La6CrSn2S14 (P1, No. 1) by r2SCAN meta-GGA -> dNN(Sn–S) 2.35 angstrom, dNN(Cr–S) 2.50 angstrom, dNN(La–S) 2.81 angstrom
Ba2Au5Ga5 (Amm2) by r2SCAN meta-GGA -> dNN(Au–Ga) 2.56 angstrom, dNN(Ba–Au) 3.42 angstrom, dNN(Ba–Ga) 3.50 angstrom
Mo2MnB2 (Immm, No. 71) by r2SCAN meta-GGA -> closest B–B contact distance 1.81 angstrom, dNN(Mn–B) 2.15 angstrom, dNN(Mo–B) 2.32 angstrom
La5In4Ge (P4/mmm) by r2SCAN meta-GGA -> closest La–La contact distance 3.10 angstrom, dNN(La–Ge) 3.21 angstrom, dNN(La–In) 3.42 angstrom